First-principles data

compound; symmetry; case; theory; remark; result
La2GeO7C; P-1, no. 2; at 300 K; DFT-r2SCAN; -; "3rd-order/2nd-order force ratio in percent for thermal displacements with classical statistics 14; four-phonon share of heat-carrying phonon scattering in per cent 12; tunnelling contribution as a percentage of thermal conductivity 16"
ZnAl2Se4; Fd-3m; -; DFT-r2SCAN; -; "Froehlich coupling parameter of the electron polaron 0.641; electron polaron binding energy 27 meV; electron-polaron mass m_pol 0.48 m0; hole Fröhlich coupling constant 0.866; polaronic binding energy of a hole 36 meV; hole polaron effective mass 0.64 m0"
RhTaO4; I41md; -; DFT-r2SCAN; -; atomic volume 11.2 Å³/atom
Rb3PS4; Pnma; -; r2SCAN+rVV10; -; "vibrational contribution to the free energy at 50 K 34 meV per atom; vibrational contribution to the free energy at 100 K 28 meV per atom; vibrational contribution to the free energy at 200 K 4 meV per atom; vibrational contribution to the free energy at 298 K -30 meV per atom; vibrational contribution to the free energy at 600 K -175 meV per atom; vibrational contribution to the free energy at 1000 K -426 meV per atom"
ZnCrF6; R-3; -; r2SCAN+U; -; atomic volume 11.9 Å³/atom
Sb2Se3; R-3c; holes; r2SCAN + SOC; The undoped crystal's own electrons and holes change the coefficient by 10 μV/K or more up to 10¹⁸ per cm³ at 300 K, up to 10¹⁹ at 600 K and up to 10²⁰ at 900 K, and the second set's often at heavier doping and lower temperature too. Those values, of which some even have their sign reversed, hang on the gap, and on giving electrons and holes the same relaxation time. r2SCAN usually makes a gap too narrow. HSE06 gives these bands a gap of 0.30 eV; "Seebeck coefficient at 600 K and a carrier concentration of 1e+18 cm⁻³ -30 uV/K; Seebeck coefficient at 600 K and a carrier concentration of 1e+19 cm⁻³ 43 uV/K; Seebeck coefficient at 600 K and a carrier concentration of 1e+20 cm⁻³ 75 uV/K"
aluminum orthophosphate (AlPO4); P21, no. 4; -; DFT-r2SCAN; -; "piezoelectric stress coefficient e33 maximized over crystal orientation 0.14 C/m²; largest longitudinal piezoelectric charge coefficient 2.5 pC/N; largest shear piezoelectric strain coefficient 6.7 pC/N; absolute value of the hydrostatic piezoelectric charge coefficient 1.1 pC/N; longitudinal piezoelectric g constant maximised over direction 72.0 mV m/N; largest squared electromechanical coupling coefficient for thickness vibration 1.0 %"
dizinc stannate (Zn2SnO4); Cmmm, no. 65; at 600 K; DFT-r2SCAN; -; "3rd-order/2nd-order force ratio in percent for thermal displacements with classical statistics 24; four-phonon share of heat-carrying phonon scattering in per cent 22; tunnelling contribution as a percentage of thermal conductivity 9"
NdAuIn; P-62m; -; DFT-r2SCAN; -; median phonon energy weighted by contribution to the resistivity at 77 K 8.0 meV
MoW2Te4Se2; P3m1, no. 156; -; r2SCAN+rVV10; -; "nearest-neighbour W–Se distance 2.56 angstrom; nearest-neighbour Mo–Te distance 2.70 angstrom; nearest-neighbour W–Te distance 2.71 angstrom"
Zn4OF6; P42/nmc, no. 137; -; DFT-r2SCAN; has imaginary modes; "phonon ω_min (imaginary modes negative) -75 cm^-1; ω_max 611 cm^-1; frequency of the uppermost LO branch as q → 0 611 cm^-1"
CaBa4F10; I4/m, no. 87; -; DFT-r2SCAN; -; "Ba RMS displacement per axis at 0 K 0.037 angstrom; Ca RMS displacement per axis at 0 K 0.051 angstrom; F RMS displacement per axis at 0 K 0.067 angstrom"
YP3O9; P21/m; -; DFT-HSE06; -; "ε_inf 2.38; refractive index n 1.54; birefringence 0.022; electronic zero-frequency reflectivity R(0) 0.046; clamped-ion polarisability 14.2 Å³ per formula unit"
SrCa4(PO4)3F; P63; at 300 K; DFT-r2SCAN; -; "κL along a 1.4 W/m-K; κph ∥ b 1.4 W/m-K; lattice part of the thermal conductivity along c 1.7 W/m-K"
Pt2La2O5; P42/m, no. 84; -; DFT-r2SCAN; -; "u_rms,∥c(La, 298 K) 0.070 angstrom; r.m.s. amplitude of thermal vibration of La transverse to the c-axis at T = 298 K 0.070 angstrom; u_rms,∥c(Pt, 298 K) 0.057 angstrom; r.m.s. amplitude of thermal vibration of Pt transverse to the c-axis at T = 298 K 0.062 angstrom; u_rms,∥c(O, 298 K) 0.073 angstrom; r.m.s. amplitude of thermal vibration of O transverse to the c-axis at T = 298 K 0.078 angstrom"
MoGd3O7; P212121, no. 19; -; r2SCAN+U; -; "ω_max 838 cm^-1; frequency of the uppermost LO branch as q → 0 838 cm^-1; average phonon frequency 317 cm^-1; equivalent Debye temperature for the first phonon frequency moment 608 K; largest phonon band gap 15 cm^-1; phonon zero-point energy EZP 59.0 meV per atom"
Zn2Ba2O2TeSe; P3m1, no. 156; -; DFT-r2SCAN; -; "position of the strongest Raman peak 63 cm^-1; strongest Raman peak area as % of total spectral area 20; Raman scattering efficiency S of the strongest mode 130 ×10⁻⁹ per cm per sr; sum of the scattering efficiencies of all Raman lines 620 ×10⁻⁹ per cm per sr; directionally averaged high-frequency permittivity 5.25"
Sn2NiBa3O9; P-3m1, no. 164; -; r2SCAN+U; may be too low, without LO-TO splitting; ω_max 730 cm^-1
MnRb2F5; P4/mmm, no. 123; -; r2SCAN+U; -; magnetic moment per atom 0.00 Bohr magnetons per atom
Cu3RbSe2; P-3m1, no. 164; -; r2SCAN+rVV10; -; "Rb RMS displacement per axis at 298 K 0.174 angstrom; Cu RMS displacement per axis at 298 K 0.162 angstrom; Se RMS displacement per axis at 298 K 0.157 angstrom"
zirconium silicon selenide (ZrSiSe); P4/nmm, no. 129; -; HSE06 + SOC; -; "σa/τ (undoped, 300 K) 91 ×10¹⁸ per Ω m s; σa/τ (undoped, 600 K) 130 ×10¹⁸ per Ω m s; σa/τ (undoped, 900 K) 180 ×10¹⁸ per Ω m s; intrinsic c-axis conductivity per unit relaxation time (σc/τ) at T = 300 K 29 ×10¹⁸ per Ω m s; intrinsic c-axis conductivity per unit relaxation time (σc/τ) at T = 600 K 33 ×10¹⁸ per Ω m s; intrinsic c-axis conductivity per unit relaxation time (σc/τ) at T = 900 K 38 ×10¹⁸ per Ω m s"
RbLuSe2; R-3m; holes; r2SCAN + SOC; -; "Seebeck coefficient at 900 K and a carrier concentration of 1e+18 cm⁻³ 617 uV/K; Seebeck coefficient at 900 K and a carrier concentration of 1e+19 cm⁻³ 420 uV/K; Seebeck coefficient at 900 K and a carrier concentration of 1e+20 cm⁻³ 233 uV/K; Seebeck coefficient at 900 K and a carrier concentration of 1e+21 cm⁻³ 97 uV/K"
MgSrBaP2; Cmc21, no. 36; -; r2SCAN + SOC; -; intrinsic carrier concentration at 900 K 1.3e+16 cm^-3
TaAgRb2S4; Fddd, no. 70; -; r2SCAN+rVV10; -; "vibrational contribution to the free energy at 50 K 29 meV per atom; vibrational contribution to the free energy at 100 K 22 meV per atom; vibrational contribution to the free energy at 200 K -4 meV per atom; vibrational contribution to the free energy at 298 K -41 meV per atom; vibrational contribution to the free energy at 600 K -195 meV per atom; vibrational contribution to the free energy at 1000 K -459 meV per atom"